First-principles data

Within ωB97X-D3(BJ), the entrance-channel complex of the gas-phase Pt(CH₂CHCH₂)₂ + AlCl₃ → Pt(CH₂CHCH₂)Cl + Al(CH₂CHCH₂)Cl₂ exchange reaction (singlet) is found to have an aluminum–carbon distance for the bond that the reaction forms of 3.21 Å and an Al-C Mayer bond order (bond formed by the reaction) of 0.04. A freestanding 0.35 nm (001) film of orthorhombic dinickel silicide [#62] (6 atomic layers thick, Ni surface and Si subsurface layers on each side, 0.64 Å apart before relaxation) was studied in PBEsol on rescaled r2SCAN geometries, where its electronic density of states at the Fermi energy, N(E<sub>F</sub>) equals 0.532 states/(eV atom). Within transition-state theory on r2SCAN+rVV10, an individual O atom on the (111) surface of Pt (remark: this method missed its lab check on barriers; the program warned about an electronic state) is found to have an adatom hop rate per path along the easy diffusion direction at 25 °C of 3.8 s⁻¹, an adatom hop rate per path along the easy diffusion direction at 100 °C of 1200 s⁻¹, an adatom hop rate per path along the easy diffusion direction at 250 °C of 800000 s⁻¹ and an adatom hop rate per path along the easy diffusion direction at 400 °C of 3e+07 s⁻¹. Within DD-PBE0 on HSE06 geometries, antisite Al on the N sublattice in wurtzite aluminum nitride [#186] (charge +1, spin 3/2, about C3v symmetry, nucleus: Al with 4 N at 1.88 to 2.12 Å and 4 Al at 2.39 to 2.61 Å, 2.39 Å from the atom with the most spin) is found to have a ²⁷Al quadrupolar coupling constant of 9.13 MHz and a local spin population from Voronoi analysis of 0.134 electrons. vacant O site near the boundary between non-crystalline HfO<sub>2</sub> and non-crystalline InGaZn<sub>4</sub>O<sub>7</sub> (with the Fermi level at the a-InGaZn<sub>4</sub>O<sub>7</sub> VBM and O<sub>2</sub> molecules as reference state, 5.5 Å into a-InGaZn<sub>4</sub>O<sub>7</sub> from interface 1, bonds to 1 indium and 3 zinc) was studied in r²SCAN (remark: one site in one model; not checked against measurements), where its E<sub>form</sub>(q = 0) equals 3.91 eV. Within B2GP-PLYP-D3(BJ)//ωB97X-D3(BJ), dissociative ionization of gaseous PH(OH) into P(OH) + H⁺ + 2 e⁻ by electron impact (remark: not checked against measurements) is found to have a thermochemical threshold at 0 K of 16.60 eV. Within GGA-PBEsol, InP [F-43m] (in shear on (001) along [110], other stresses relaxed) (remark: not checked against measurements) is found to have an engineering shear strain at peak shear stress of 30.2 %. A B atom occupying a Ga lattice site adjacent to an interstitial H atom in alpha-gallium nitride (charge +1, Cs symmetry, local vibrational mode: the 5th highest of 13) was studied in r²SCAN, where its KE(N)/KE(mode) for N at 1.52 Å from defect B (maximum over 3 such atoms) equals 0.36, its kinetic energy distribution (KED) fraction for the 2nd most contributing of 3 N atoms located 1.52 Å from the defect B equals 0.18, its fraction of the mode's kinetic energy on an N atom 1.52 Å from the defect's B (3rd largest fraction among 3 such atoms) equals 0.17, its KE(defect H)/KE(mode) equals 0.16, its modal KE fraction (N neighbour, 1.01 Å from defect H) equals 0.05 and its KE(defect B)/KE(mode) equals 0.03. Within PBE0-D3(BJ)//ωB97X-D3(BJ), the Cl⁻ + WH⁺ ion-pair channel of gas-phase WHCl under electron impact (remark: not checked against measurements) is found to have a thermochemical threshold at 0 K of 8.92 eV. the Σ3 (0001) twin boundary in corundum Al2O3 was studied in GGA-PBEsol (remark: not checked against measurements), where its grain boundary energy per unit area equals 0.696 J/m². the coincidence interface of Rh(111) with Ta-terminated WC-type TaN(0001) (16:13 coincidence cell, rotation angle 13.9°, TaN strained by 1.5% and 1.5%) was studied in r²SCAN (remark: this method missed its lab check; an idealized interface; its electronic or magnetic state is unsure), where its work of adhesion, W<sub>ad</sub> equals 5.80 J/m². an isolated neutral Rb–La atom pair (lowest-energy state found, separate α and β spatial orbitals) was studied in scalar-relativistic r2SCAN, where its expectation value of S² at a separation of 0.8 Å equals 0.00, its expectation value of S² at a separation of 0.9 Å equals 0.00, its expectation value of S² at a separation of 1 Å equals 2.01, its expectation value of S² at a separation of 1.1 Å equals 2.02, its expectation value of S² at a separation of 1.2 Å equals 6.01 and its expectation value of S² at a separation of 1.3 Å equals 6.24.